r2SCAN gives the NiCoCr<sub>4</sub>S<sub>8</sub> (100) surface (F-43m) (terminated by Ni over Cr<sub>2</sub>S<sub>4</sub>, from the bulk band edges) a VBM depth below vacuum of 5.6 eV.

r2SCAN gives the Ba<sub>2</sub>WO<sub>5</sub> (101) surface (Pnma) (terminated by 2 O over Ba) a surface energy σ of 0.5 J/m².

r2SCAN predicts that the lambda-MoFe<sub>2</sub> (10-11) surface (terminated by half a plane of Fe over 2 Fe) has an out-of-plane displacement of outer iron atoms (positive away from the slab centre) of -0.26 Å.

r²SCAN+rVV10 gives PdCrSe4 (C2/m) a net spin moment of 0.0 μB per atom.

r²SCAN with HSE06 band edges gives Zr on Sc's site in SrCuScSe3 (P21/m) a 0–0 transition energy for hole capture starting from charge state 0 of 1.10 eV, a Franck–Condon relaxation energy on hole trapping by the 0 charge state of 0.27 eV, a mean energy of the phonons coupled to hole capture by a centre of charge 0 of 25 meV, a HR factor S, lower limit (h⁺ capture, charge state 0) of 10.9, a classical hole capture barrier from the configuration coordinate diagram (initial charge 0) of 0.64 eV and a PL band maximum ħω_max for radiative capture of a VBM hole in charge state 0 of 0.83 eV.

HSE06 predicts that the complex formed by N incorporated on the O sublattice and Sn incorporated on the Ga sublattice in InGaZnO<sub>4</sub> (P2/m) (an ordered alloy) has an E(+/0) - E<sub>VBM</sub> of 1.30 eV and an E<sub>CBM</sub> - E(+/0) of 1.68 eV.

r2SCAN gives a statistically disordered mixed crystal of Y<sub>0.625</sub>Gd<sub>0.375</sub>VO<sub>4</sub> (I4<sub>1</sub>/amd) an average first-neighbour Gd–O interatomic distance of 2.40 Å and an average first-neighbour Y–O interatomic distance of 2.37 Å.

r2SCAN predicts that the Hf<sub>5</sub>AlSn<sub>2</sub> (101) surface (I4/mcm) (terminated by Hf over Sn) has a WF of 3.8 eV.